Computed values

| formula | symmetry | case | theory | result |
|---|---|---|---|---|
| Ni<sub>2</sub>CrTh<sub>4</sub>N<sub>7</sub> (001) | Immm, orthorhombic | - | DFT (r2SCAN) | r2SCAN energy change on adsorption of H<sub>2</sub> without dissociation -0.07 eV |
| TlAgCd<sub>2</sub>Se<sub>4</sub> | Pmn2<sub>1</sub>, orthorhombic | - | r²SCAN+rVV10 | enthalpy of formation -0.46 eV atom⁻¹ |
| V<sub>10</sub>Si<sub>3</sub>O<sub>16</sub> | R-3m, rhombohedral | - | hybrid DFT (HSE06) | calculated smallest direct band-gap energy E<sub>g</sub>,dir 2.89 eV |
| CrGeSbO<sub>6</sub> | P4<sub>2</sub>nm, tetragonal | - | r²SCAN+U | bulk modulus K 233 GPa |
| Sc<sub>5</sub>Bi<sub>3</sub> (0001) | P6<sub>3</sub>/mcm, hexagonal | - | r²SCAN+rVV10 | vacuum work function 2.98 eV |
| TaSi4N7 | P63mc | interstitial He | DFT (r2SCAN) | binding energy for single-He insertion -0.10 eV; ΔV on adding one He atom 0.3 Å3; net cell magnetic moment change ΔM for one added He atom 0.00 μB |
| Ga<sub>5</sub>Rh<sub>3</sub>GeO<sub>14</sub> | R3, rhombohedral | - | DFT (r2SCAN) | crystal density 6.40 g/cc; energy relative to the most stable decomposition products 67 meV per atom; cohesion energy 4.83 eV atom⁻¹ |
| Si<sub>4</sub>Te<sub>5</sub>Se<sub>3</sub> | I-4, tetragonal | - | hybrid DFT (HSE06) | calculated smallest direct band-gap energy E<sub>g</sub>,dir 2.53 eV |
| CaMg<sub>2</sub>B<sub>14</sub>C<sub>6</sub>N<sub>8</sub> | P-3, trigonal | - | DFT (r2SCAN) | calculated bandgap 0.85 eV |
| ScMgHfGaB<sub>5</sub> | P-3m1, trigonal | - | DFT (r2SCAN) | crystal density 6.07 g/cc; energy relative to the most stable decomposition products 20 meV per atom; cohesion energy 5.80 eV atom⁻¹; electronic density of states at the Fermi level N(E<sub>F</sub>) 0.16 per eV per atom |
| AgNi<sub>2</sub>SbTe<sub>2</sub> | P6<sub>3</sub>/mmc, hexagonal | - | DFT (r2SCAN) | crystal density 8.21 g/cc; cohesion energy 3.36 eV atom⁻¹; electronic density of states at the Fermi level N(E<sub>F</sub>) 0.458 per eV per atom |
| BaCuSF | P4/nmm, tetragonal | - | DFT (r2SCAN) | net spin moment 0.00 μ_B/atom |
| ScAsO<sub>3</sub> (0001) | P6<sub>3</sub>22, hexagonal | - | r²SCAN+rVV10 | surface energy per unit area 0.12 J/m^2 |
| Ag<sub>5</sub>InGa<sub>24</sub>Se<sub>40</sub> | P1, triclinic | - | hybrid DFT (HSE06) | calculated bandgap 1.71 eV |
| YCr<sub>4</sub>Ga<sub>8</sub> | I4/mmm, tetragonal | - | DFT (r2SCAN) | modulus of rigidity 54 GPa; Young's modulus of elasticity 133 GPa |
| Al<sub>3</sub>W<sub>8</sub>N<sub>16</sub> | R-3m, rhombohedral | - | DFT (r2SCAN) | modulus of rigidity 227 GPa; Young's modulus of elasticity 552 GPa |
| CuTe<sub>2</sub>O<sub>4</sub>I | Pca2<sub>1</sub>, orthorhombic | - | r²SCAN+rVV10 | modulus of rigidity 12 GPa; Young's modulus of elasticity 31 GPa |
| Cs2PdTe2 | Immm | - | DD-r²SCANH with spin-orbit coupling | calculated bandgap 1.53 eV |
| Zn<sub>2</sub>AsCl | Pbam, orthorhombic | - | r²SCAN+rVV10 | average volume per atom 22.3 Å³/atom |
| NiSe<sub>2</sub>O<sub>7</sub> | P2<sub>1</sub>, monoclinic | - | r²SCAN+U+rVV10 | modulus of rigidity 26 GPa; Young's modulus of elasticity 64 GPa |
| Cs4Li3MgBiTe3 | C2/m | (001) surface | HSE06, as a correction to r²SCAN+rVV10 | ionisation energy calculated with HSE06 2.05 eV; HSE06 electron affinity of the most stable surface 0.04 eV |
| Ti<sub>4</sub>Re<sub>3</sub>Pd (113) | P4/mmm, tetragonal | - | DFT (r2SCAN) | vacuum work function 4.23 eV |
| Co<sub>3</sub>Si | Fm-3m, cubic | - | DFT (r2SCAN) | bulk modulus K 226 GPa |
| Sr5LaAlHf3Ge2O18 | P3 | - | DFT (r2SCAN) | static ε<sub>r</sub> 24.7 |
| Ca<sub>5</sub>Mn<sub>4</sub>FeO<sub>10</sub> | C2/m, monoclinic | - | r²SCAN+U | enthalpy of formation -2.55 eV atom⁻¹ |
| Nb10C7 | C2/m | - | DFT (r2SCAN) | bulk modulus K 236 GPa |
| Pd<sub>3</sub>Be<sub>16</sub>Zn<sub>5</sub> | P-43m, cubic | - | DFT (r2SCAN) | enthalpy of formation -0.24 eV atom⁻¹ |
| Sc<sub>7</sub>Ti<sub>22</sub>TaW<sub>3</sub>N<sub>33</sub> (31-1) | Cm, monoclinic | - | DFT (r2SCAN) | surface energy per unit area 2.10 J/m^2 |
| Mo<sub>3</sub>B | Cmcm, orthorhombic | - | DFT (r2SCAN) | net spin moment 0.00 μ_B/atom |
| skutterudite Co<sub>2</sub>Ge<sub>3</sub>S<sub>3</sub> (10-11) | - | ISPIN = 1 | DFT (r2SCAN) | IP 4.84 eV |
| HfZrRu<sub>2</sub> | Fm-3m, cubic | - | DFT (r2SCAN) | modulus of rigidity 101 GPa; Young's modulus of elasticity 259 GPa |
| Ti2Ge2N | P63/mmc | - | DFT (r2SCAN) | net spin moment 0.00 μ_B/atom |